- beta-Ga2O3 (010) (clean surface), surface O atom (bonded to 2 Ga; level with the surface's top heavy atom; one of 8 alike): r2SCAN ΔSCF on r2SCAN+rVV10 geometries (remark: its lab check passed, but had no case like this; the surface is metastable, as it has a lower form) O 1s photoelectron peak position on a vacuum-referenced binding-energy scale calibrated with one experimental line 535.48 eV, O 1s binding energy shift relative to the substrate peak -0.86 eV, initial-state term of ΔEB(O 1s) relative to the substrate line -0.88 eV, O 1s final-state shift vs. the substrate line 0.02 eV
- a-HfO2 between two Ti3AlC(001) contacts, O atom (bonded to 1 Al at 1.96 Å, 2 Hf at 2.12 to 2.16 Å and 1 Ti at 2.54 Å; 1.8 Å into the amorphous HfO2 from the electrode's outer plane) in a stack: PBEsol ΔSCF on r2SCAN geometries (remark: atoms' shifts narrowly missed their lab check; one small model of the interface; the stack's own moments are left out; the oxide's binding energies are probably too high) O 1s BE (vs. EF, calibrated to one measured line) 531.21 eV
- α-quartz SiO2(0001) with a geminal silanol density of 9.7 nm⁻², surface O atom (bonded to Si, and to Zr of the adsorbate; accepting an H bond from O; 0.3 Å above the adsorbate-free surface's top heavy atom) beside reacted Zr(NEtMe)4 (turned into C12H33N4Zr (with H from the slab, on O)), coverage 0.70 per nm²: HSE06 ΔSCF on r2SCAN+rVV10 geometries (remark: its lab check passed, but had no case like this; other products may be lower) O 1s binding energy (referenced to the vacuum level of the adsorbate-free surface, calibrated to one measured line) 536.07 eV, O 1s binding energy shift relative to the substrate peak -1.92 eV
- amorphous layers of HfO2 and SiO2 between TiN(001) contacts with 1.7 × 10¹⁴ cm⁻² of additional oxygen, O atom (bonded to 2 Si at 1.60 to 1.63 Å with an angle of 148°; 4.4 Å into the amorphous SiO2 from the electrode's outer plane) in a stack: PBEsol ΔSCF on r2SCAN geometries (remark: atoms' shifts narrowly missed their lab check; one small model of the interface; the oxide's binding energies are probably too high) O 1s BE (vs. EF, calibrated to one measured line) 533.11 eV
- hydroxyl-terminated α-Al2O3(0001) at a bridging OH coverage of 15.3 nm⁻², surface O atom (bonded to 2 Al, and to Al of the adsorbate; accepting an H bond from O; level with the adsorbate-free surface's top heavy atom) beside the adsorbed product of the step O-AlMe2* + O3 → O-AlMe(CH2-OOOH)* (earlier: AlMe3 monomer binds at O-H and loses Me as CH4), coverage 0.73 per nm²: r2SCAN ΔSCF on r2SCAN+rVV10 geometries (remark: its lab check passed, but had no case like this; the product may have lower forms) O 1s binding energy (referenced to the vacuum level of the adsorbate-free surface, calibrated to one measured line) 533.92 eV, O 1s binding energy shift relative to the substrate peak -0.32 eV, initial-state term of ΔEB(O 1s) relative to the substrate line -0.61 eV, O 1s final-state shift vs. the substrate line 0.29 eV
- Ru(0001), with a quarter layer of O in hcp hollows (2×2), O atom (bonded to C, and to Ru of the surface) of intact adsorbed EtCOOH, coverage 0.99 per nm²: PBEsol ΔSCF on r2SCAN+rVV10 geometries (remark: its lab check passed, but had no case like this) O 1s BE (vs. EF, one-point calibration to experiment) 532.15 eV
- clean Cu(111) surface, O atom (in OH; bonded to H, and to 2 Cu of the surface) of reacted H2O2 (split into 2 × OH (on Cu)), coverage 1.14 per nm²: PBEsol ΔSCF on r2SCAN+rVV10 geometries (remark: other products may be lower) O 1s BE (vs. EF, one-point calibration to experiment) 530.66 eV
- hydroxylated wurtzite ZnO(0001) surface with 5.6 OH per nm² in bridge sites, surface O atom (bonded to H and Zn; accepting 2 H bonds from O; 0.6 Å above the adsorbate-free surface's top heavy atom) beside intact adsorbed EtOH, coverage 0.92 per nm²: PBEsol ΔSCF on r2SCAN+rVV10 geometries (remark: the slab has an unscreened polarization field; the slab's own field lowers the top's lines by roughly 0.2 eV against the substrate's; at best metastable, as a reacted form is lower; a bond of the surface opens) O 1s binding energy (referenced to the vacuum level of the adsorbate-free surface, calibrated to one measured line) 534.98 eV, O 1s binding energy shift relative to the substrate peak 1.46 eV